Simulation summary

As1 Au3 Ba1 Ge4 Sr1 (Pmm2) / SevenNet-0 (machine-learned potential) (remark: without LO-TO splitting) / highest-frequency Γ mode without LO–TO splitting: 167 cm⁻¹
C1 Ga1 Mo2 (R3m) / PET-OMAD-S (machine-learned potential) (remark: without LO-TO splitting) / highest-frequency Γ mode without LO–TO splitting: 651 cm⁻¹
NaPbSeF (P4/nmm) / PET-MAD-S 1.6 (machine-learned potential) (remark: without LO-TO splitting) / highest-frequency Γ mode without LO–TO splitting: 299 cm⁻¹
Ga3 In1 N3 Sb1 (P3m1) / PBEsol (remark: without LO-TO splitting) / highest-frequency Γ mode without LO–TO splitting: 662 cm⁻¹
Ba1 Co1 La2 (R$\bar{3}$m) / PBEsol (remark: without LO-TO splitting) / highest-frequency Γ mode without LO–TO splitting: 150 cm⁻¹
Na$_2$UO$_4$ (sodium monouranate) (I4/mmm) / PBEsol (remark: without LO-TO splitting) / highest-frequency Γ mode without LO–TO splitting: 729 cm⁻¹
C$_6$H$_{14}$O$_5$ (C2), at 6 GPa / r2SCAN+D3(BJ) (remark: without LO-TO splitting) / highest-frequency Γ mode without LO–TO splitting: 3291 cm⁻¹
Ba1 Ca4 Sr4 (I4/mmm) / SevenNet-l3i5 (machine-learned potential) (remark: without LO-TO splitting) / highest-frequency Γ mode without LO–TO splitting: 124 cm⁻¹
N2 Nb1 Ru1 Zr1 (R3m) / PET-OMat-S (machine-learned potential) (remark: without LO-TO splitting) / highest-frequency Γ mode without LO–TO splitting: 567 cm⁻¹
Al4 Cr3 Mg4 (Cm) / PET-OMat-S (machine-learned potential) (remark: without LO-TO splitting) / highest-frequency Γ mode without LO–TO splitting: 322 cm⁻¹
Ag1 Ni7 (Fm$\bar{3}$m) / PET-OMat-S (machine-learned potential) (remark: without LO-TO splitting) / highest-frequency Γ mode without LO–TO splitting: 311 cm⁻¹
Ru4Nb3C6 (R-3m) / PET-OMAD-S (machine-learned potential) (remark: without LO-TO splitting) / highest-frequency Γ mode without LO–TO splitting: 684 cm⁻¹